DFT results

When one impact of a neutral 8 eV He atom on bare W(100) surface (0° off-normal, 0 K slab, initial line of flight 1.65 and 1.80 Å from two W atoms of the top layer, depth z positive into the slab from the outermost host atom) is calculated with r2SCAN molecular dynamics (remark: one trajectory, not a mean), the distance from the projectile to its nearest atom (at 22.4 fs) is 1.40 Å, the distance from the projectile to its nearest atom (at 28.7 fs) is 1.86 Å, the distance from the projectile to its nearest atom (at 33 fs) is 2.09 Å, the distance from the projectile to its nearest atom (at 36.7 fs) is 2.37 Å, the distance from the projectile to its nearest atom (at 43.8 fs) is 3.03 Å and the distance from the projectile to its nearest atom (at 47.3 fs) is 3.49 Å.
We ran r2SCAN molecular dynamics on one impact of a neutral 4 eV Xe atom on bare Pt(111) surface (projectile launched 45° from the normal, aimed to miss one top-layer platinum atom by 1.08 Å and another by 1.87 Å, 0 K substrate, depths taken from the highest host atom, negative above it) (remark: one trajectory, not a mean) and found that its distance from the projectile to its nearest atom (at 161.1 fs) is 2.41 Å, its distance from the projectile to its nearest atom (at 173.1 fs) is 2.43 Å, its distance from the projectile to its nearest atom (at 245.1 fs) is 3.30 Å, its distance from the projectile to its nearest atom (at 281.1 fs) is 3.55 Å, its distance from the projectile to its nearest atom (at 317.1 fs) is 3.81 Å and its distance from the projectile to its nearest atom (at 389.1 fs) is 4.65 Å.